1. amorphous Y0.6B0.4O1.29N0.14 on 4H-SiC: dielectric-dependent PBE0 (remark: a learned potential made the glass) calculated insulator gap 6.000 eV
2. amorphous Dy0.7Zr0.3O1.41N0.16 on InSb: dielectric-dependent PBE0 (remark: a learned potential made the glass; this method failed its lab check; 4f levels left out) calculated insulator gap 4.622 eV
3. Sc<sub>0.9</sub>Ta<sub>0.1</sub>O<sub>1.16</sub>N<sub>0.29</sub>/4H-SiC stack: dielectric-dependent PBE0 (remark: a learned potential made the glass) calculated insulator gap 4.460 eV
4. B<sub>2</sub>Si<sub>2</sub>O<sub>7</sub>/4H-SiC stack: dielectric-dependent PBE0 (remark: a learned potential made the glass) calculated insulator gap 10.426 eV
5. Ge<sub>0.9</sub>In<sub>0.1</sub>O<sub>1.95</sub>/InGaP<sub>2</sub> stack: dielectric-dependent PBE0 (remark: a learned potential made the glass; this method failed its lab check) calculated insulator gap 6.271 eV
6. amorphous Nb0.7Hf0.3O2.01N0.22 on GaN: dielectric-dependent PBE0 (remark: a learned potential made the glass) calculated insulator gap 4.440 eV
7. P<sub>0.9</sub>B<sub>0.1</sub>O<sub>2.4</sub>/4H-SiC stack: dielectric-dependent PBE0 (remark: a learned potential made the glass) calculated insulator gap 9.627 eV
8. ZrO<sub>1.45</sub>N<sub>0.36</sub>/germanium stack: dielectric-dependent PBE0 (remark: a learned potential made the glass; this method failed its lab check) calculated insulator gap 4.139 eV
9. Sr<sub>0.7</sub>Al<sub>0.3</sub>O<sub>1.15</sub>/4H-SiC stack: dielectric-dependent PBE0 (remark: a learned potential made the glass) calculated insulator gap 5.283 eV
10. Ba<sub>0.8</sub>Ga<sub>0.2</sub>O<sub>0.8</sub>N<sub>0.2</sub>/3C-SiC stack: dielectric-dependent PBE0 (remark: a learned potential made the glass; this method failed its lab check) calculated insulator gap 2.527 eV
11. amorphous Ga0.7Al0.3O0.91N0.39 on GaN: dielectric-dependent PBE0 (remark: a learned potential made the glass) calculated insulator gap 4.031 eV
12. niobium pentoxide/gallium arsenide stack: dielectric-dependent PBE0 (remark: a learned potential made the glass; this method failed its lab check) calculated insulator gap 5.268 eV